Within rev-vdW-DF2, CaS$_2$C$_2$O$_6$F$_6$ in R$\bar{3}$, #148 is found to have a mean atomic volume of 14.8 Å^3/atom. Within DFT-PBEsol, Nb2WGe2 in P4/mbm is found to have a mean atomic volume of 15.9 Å^3/atom.